DFT results

HSE run on HfO2 in Pca21, F on O's site next to Mg on Hf's site finished: pairing energy for (F_O-Mg_Hf)[-] from F_O[+] + Mg_Hf[2-] (> 0 is attractive) = 0.92 eV, pairing energy for (F_O-Mg_Hf)[3-] from F_O[-] + Mg_Hf[2-] (> 0 is attractive) = 0.41 eV